{"compound": "single Mo adatom on Ru(0001) with Bi in a quarter of its top layer", "method": "DFT-PBEsol", "remark": "the same calculation in r2SCAN+rVV10 missed its lab check on metal adatoms; the clean slab's structure differs between functionals; the added element's arrangement is assumed; one such structure, met by chance", "E_ads relative to the isolated atom, incorporated or surface-restructured configuration [eV]": -8.115}
{"compound": "a single Mo adatom on two layers of pseudomorphic Cu on Ir(111)", "method": "r2SCAN+rVV10", "remark": "this method missed its lab check on metal adatoms; functionals disagree on its spin; the added element's arrangement is assumed; one such structure, met by chance", "E_ads relative to the isolated atom, incorporated or surface-restructured configuration [eV]": -3.463}